- TiSi<sub>2</sub> [Fddd], C54 structure, axes b < a < c, in biaxial tension in (010), equal strains in the plane, free along its normal: DFT-r2SCAN (remark: past the first instability in r2SCAN) strain energy E<sub>s</sub> at biaxial strain ε = 10% 237.8 meV atom⁻¹, strain energy E<sub>s</sub> at biaxial strain ε = 12% 313.5 meV atom⁻¹, strain energy E<sub>s</sub> at biaxial strain ε = 14% 391.6 meV atom⁻¹, strain energy E<sub>s</sub> at biaxial strain ε = 16% 471.3 meV atom⁻¹, strain energy E<sub>s</sub> at biaxial strain ε = 18% 551.4 meV atom⁻¹, strain energy E<sub>s</sub> at biaxial strain ε = 20% 631.2 meV atom⁻¹